PBE gives a neutral S vacancy in Tl2As2SnS6 in P-3 (33-atom cell) a maximum atomic displacement in the host lattice of 0.401 Å.